compound & symmetry & case & theory & remark & result \\
\hline
β-V2O5 & P21/m & +2% uniaxial strain along [010] & r2SCAN+D3(BJ) & doubtful: the result may have an error that comes from the set-up or the analysis & mean electron mass 1.15 electron masses \\
B2Hf3N & #164 & uniaxial strain ε = -1.2% along [0001] & r²SCAN & - & mean transverse strain 0.299 % \\